Crystal  Symmetry  System  Method  Result
Pb2F2ClBr  #99  -  PBEsol  average electron effective mass 0.40 mₑ
AlAgPtPd  #139  -  r2SCAN  ΔH_f -0.68 eV/atom
Co2NiSi3  C2/m  -  BEEF-vdW  ΔH_f -0.36 eV/atom
Sn2AlFe4V  #166  -  r2SCAN  lowest zone-centre optic mode frequency (negative when imaginary) 130.9 cm-1
KSrSb  F-43m  -  PBEsol  lowest zone-centre optic mode frequency (negative when imaginary) 105.4 cm-1; average lattice thermal conductivity at room temperature 2.983 W m⁻¹ K⁻¹; isotopically pure lattice thermal conductivity κ_pure at room temperature, averaged over x, y and z 2.997 W m⁻¹ K⁻¹
AgSO4  #82  -  r2SCAN  ΔH_f -0.98 eV/atom
CdSb2  #33  -  PET-OMat-S (machine-learned potential)  mean atomic volume 37.5 A^3/atom
ErCsS2  #166  biaxial ε_∥ = -1.2%, (0001) plane  LDA+U  net magnetization 0.75 Bohr magnetons per atom